Computed values

r²SCAN+rVV10 gives PaRb$_{2}$S$_{6}$Sc$_{2}$ [C2/m, #12] a stiffness coefficient c$_{46}$ of 7.0 GPa. r²SCAN+rVV10 predicts that C$_{5}$H$_{4}$CdN$_{10}$ [P$\bar{1}$, #2] has a stiffness coefficient c$_{11}$ of 33.7 GPa, a stiffness coefficient c$_{12}$ of 10.0 GPa, a stiffness coefficient c$_{13}$ of 9.2 GPa, a stiffness coefficient c$_{22}$ of 27.2 GPa, a stiffness coefficient c$_{23}$ of 13.3 GPa and a stiffness coefficient c$_{33}$ of 20.6 GPa.